First-principles data

| formula | system | theory | remark | result |
|---|---|---|---|---|
| O adatom on Ru(0001) precovered with 5.9 CO per nm² | in-plane cell area 1.02 nm² | rev-vdW-DF2 | this method missed its lab check on clean surfaces | formation energy ΔE$_f$ with respect to gaseous H$_2$O and H$_2$ -0.49 eV; shift in adsorption energy vs. the clean surface (positive if weaker) 0.15 eV |
| CH3CH2CH2CH adsorbed on Rh(111) | - | RPBE//rev-vdW-DF2 | the same calculation in rev-vdW-DF2 missed its lab check; some starts fell apart, so it may be short-lived | formation energy ΔE$_f$ with respect to gaseous CH$_4$ and H$_2$ 3.58 eV |
| BF$_2$ adsorbate on Mo(321) | - | rev-vdW-DF2 | this method missed its lab check | energy of formation from HF(g), BH$_3$(g) and H$_2$(g) -3.55 eV |
| interstitial F in amorphous InGaZnO4 of low density (5.53 g/cm³) | at a site where it rests at charge -1 as a fluoride ion, with F bonded to Zn at 1.95 Å, Zn at 2.08 Å, Fermi level at the conduction band minimum, against ½F2 | DFT-r2SCAN | a learned potential made the glass; not checked against measurements; one site in one model | defect formation energy E^f[X^q] for q = -1 -3.16 eV |